{"compound": "BaScON", "space_group": "P4/nmm", "method": "r2SCAN", "heat of formation [eV atom⁻¹]": -2.39}
{"compound": "BaGeSi5N8", "space_group": "Pmn21", "method": "HSE06", "heat of formation [eV atom⁻¹]": -1.09}
{"compound": "gamma-MnO2", "space_group": "C2/m", "lab value": "MnO2 (TiO2 type): formation enthalpy -520 kJ/mol", "method": "r2SCAN+U", "heat of formation [eV atom⁻¹]": -1.83}
{"compound": "Nd2Te3O12", "space_group": "P-3m1", "method": "r2SCAN", "heat of formation [eV atom⁻¹]": -1.86}